{"compound": "TaF4", "space_group": "I4/mmm", "method": "r2SCAN+D3(BJ)", "cell volume per atom [Å³/atom]": 13}
{"compound": "LuScB4", "space_group": "Pmmm", "method": "PET-OMat-S (machine-learned potential)", "cell volume per atom [Å³/atom]": 11}
{"compound": "GePbSi3C4Sn", "space_group": "P1", "method": "DFT (PBEsol)", "heat of formation [eV atom⁻¹]": 0.4}
{"compound": "WTiSiGe3", "space_group": "C2", "method": "hybrid DFT (HSE06)", "D(E) averaged from about 0.4 eV below to about 0.4 eV above E_F [states/eV per atom]": 0.256}
{"compound": "B2AsP", "space_group": "P-4m2", "method": "PET-OMat-S (machine-learned potential)", "cell volume per atom [Å³/atom]": 13}
{"compound": "Sc3As2S", "space_group": "Immm", "system": "external pressure of 10 GPa", "method": "hybrid DFT (HSE06)", "lowest q = 0 optical phonon frequency ν_opt (minus sign if imaginary) [cm^-1]": 117.2}
{"compound": "Ca2SiSe2S2", "space_group": "Cc", "method": "DFT (PBEsol)", "cell volume per atom [Å³/atom]": 24}
{"compound": "TaNiCo2Cu2", "space_group": "Imm2", "method": "optB88-vdW", "magnetic moment per atom [μ_B/atom]": 0.2}
{"compound": "In2SnS5", "space_group": "P1", "system": "lattice parameters set to In2SnSe5 values", "method": "DFT (r2SCAN)", "remark": "without LO-TO splitting", "highest Γ-point phonon frequency [cm^-1]": 369}
{"compound": "Ag4Sn2S2TeSe3", "space_group": "P1", "method": "HISS", "cell volume per atom [Å³/atom]": 27}
{"compound": "Ba4Si3GeO12", "space_group": "P1", "method": "rigid-ion Morse (force field)", "cell volume per atom [Å³/atom]": 17}
{"compound": "In5AlN4As2", "space_group": "P3m1", "method": "HISS", "cell volume per atom [Å³/atom]": 18}
{"compound": "Zr4N", "space_group": "Pm-3m", "method": "PET-OMAD-S (machine-learned potential)", "bulk elastic modulus [GPa]": 131}
{"compound": "LaCuSn", "space_group": "F-43m", "method": "DFT (PBEsol)", "remark": "without LO-TO splitting", "highest Γ-point phonon frequency [cm^-1]": 152}
{"compound": "Nb2PtPd", "space_group": "I4/mmm", "method": "DFT (PBEsol)", "bulk elastic modulus [GPa]": 235}
{"compound": "SrEuPt2Ge6", "space_group": "Amm2", "method": "HISS", "magnetic moment per atom [μ_B/atom]": 0.7}
{"compound": "Li2AlGaI8", "space_group": "C2", "system": "-0.75% uniaxial deformation along [001]", "method": "DFT (PBEsol)", "lowest q = 0 optical phonon frequency ν_opt (minus sign if imaginary) [cm^-1]": 21.67, "average electronic part of the relative permittivity": 3.814, "n_∞ (orientational average)": 1.953}
{"compound": "Au4Zn3", "space_group": "I4/mmm", "method": "hybrid DFT (HSE06)", "heat of formation [eV atom⁻¹]": -0.2}
{"compound": "KLiSe", "space_group": "P-6m2", "method": "BLYP", "calculated bandgap [eV]": 2.1}
{"compound": "PdCuSb2", "space_group": "P-3m1", "method": "PET-OMAD-S (machine-learned potential)", "remark": "without LO-TO splitting", "highest Γ-point phonon frequency [cm^-1]": 220}
{"compound": "Y6Al2C", "space_group": "Fm-3m", "method": "revTPSS", "remark": "doubtful: the average over energy may be far from the value at the Fermi level itself, and can even change the other way", "D(E) averaged from about 0.2 eV below to about 0.2 eV above E_F [states/eV per atom]": 0.674}
{"compound": "Al4N3P", "space_group": "Cm", "method": "SOGGA11", "calculated smallest valence-to-conduction band gap at the same k-point [eV]": 0.407}
{"compound": "Nb8AsP7", "space_group": "Cmm2", "system": "+0.8% biaxial strain in the (010) plane", "method": "DFT (PBEsol)", "remark": "without LO-TO splitting", "highest Γ-point phonon frequency [cm^-1]": 400}
{"compound": "KCoO2", "space_group": "P4/nmm", "system": "biaxially strained by -1% in the (001) plane", "method": "r2SCAN+rVV10", "remark": "not the ground state", "magnetic moment per atom [μ_B/atom]": 1.0}